Simulation summary

1. monoclinic Ba$_{3}$Ge$_{2}$P$_{4}$ [C2/c, No. 15]: r²SCAN+rVV10 average net Bader charge per Ba atom 1.37 e, average net Bader charge per Ge atom 0.44 e, average net Bader charge per P atom -1.24 e
2. monoclinic Cl$_{6}$CrKLi [C2, No. 5]: r²SCAN+U+rVV10 average net Bader charge per K atom 0.88 e, average net Bader charge per Li atom 0.91 e, average net Bader charge per Cr atom 1.76 e, average net Bader charge per Cl atom -0.59 e
3. tetragonal AgBa$_{2}$O$_{6}$Os [I4/m, No. 87]: DFT (r2SCAN) average net Bader charge per Ag atom 0.77 e, average net Bader charge per Ba atom 1.63 e, average net Bader charge per Os atom 2.69 e, average net Bader charge per O atom -1.12 e
4. rhombohedral MgZr$_{2}$ [R$\bar{3}$m, No. 166]: DFT (r2SCAN) average net Bader charge per Mg atom 1.00 e, average net Bader charge per Zr atom -0.50 e
5. triclinic AuI$_{6}$Li [P$\bar{1}$, No. 2]: r²SCAN+rVV10 average net Bader charge per Li atom 0.91 e, average net Bader charge per Au atom 0.13 e, average net Bader charge per I atom -0.17 e
6. trigonal Cl$_{9}$Cs$_{3}$Eu$_{2}$ [P$\bar{3}$m1, No. 164]: r²SCAN+rVV10 average net Bader charge per Cs atom 0.88 e, average net Bader charge per Eu atom 1.96 e, average net Bader charge per Cl atom -0.73 e
7. rhombohedral GaSn$_{2}$Zn [R3m, No. 160]: DFT (r2SCAN) average net Bader charge per Zn atom 0.00 e, average net Bader charge per Ga atom -0.05 e, average net Bader charge per Sn atom 0.02 e
8. monoclinic Cs$_{2}$HIS [P2$_{1}$/m, No. 11]: r²SCAN+rVV10 average net Bader charge per Cs atom 0.81 e, average net Bader charge per H atom -0.11 e, average net Bader charge per S atom -0.72 e, average net Bader charge per I atom -0.78 e